Ba3 N4 W1 (space group Pbca, #61) by r²SCAN → effective mass of electrons 1.00 m_e
Al1 Ca1 H6 Na1 (space group F-43m, #216) by r²SCAN → effective mass of electrons 0.57 m_e
C17H11NO (space group P-1, #2) by r2SCAN+rVV10 → effective mass of electrons 3.20 m_e
pyrochlore Nd2Pt2O7 by r²SCAN → effective mass of electrons 1.00 m_e
H1 I1 Li1 (space group Immm, #71) by r2SCAN+rVV10 → effective mass of electrons 0.62 m_e
Ce2 Pa1 Rb2 Se6 (space group C2/m, #12) by r2SCAN+rVV10 → effective mass of electrons 30.00 m_e
Ce1 O8 Pb1 V2 (space group I-4m2, #119) by r²SCAN → effective mass of electrons 31.00 m_e
K4MgU3N8 (space group R-3m) by r²SCAN → effective mass of electrons 2.90 m_e
O4 Pd1 Te1 (space group P21/c, #14) by r²SCAN → effective mass of electrons 0.66 m_e
F12 Ni1 Pd3 Rb2 (space group C2, #5) by r2SCAN+U → effective mass of electrons 9.40 m_e
Cr1 Nb1 O4 (space group Pbcn, #60) by r2SCAN+U → effective mass of electrons 1.30 m_e
Ca1 O3 Pd1 Sr1 (space group Imm2, #44) by r²SCAN → effective mass of electrons 0.51 m_e
CsMn4Cl9 (space group I41/a) by r2SCAN+U+rVV10 → effective mass of electrons 12.00 m_e
C4H20N18O2 (space group P-1, #2) by r2SCAN+rVV10 → effective mass of electrons 4.50 m_e
InGaUCl6 (space group P-31c) by r2SCAN+U → effective mass of electrons 36.00 m_e
Ca1 K2 Mg1 P2 (space group Ibam, #72) by r2SCAN+rVV10 → effective mass of electrons 0.30 m_e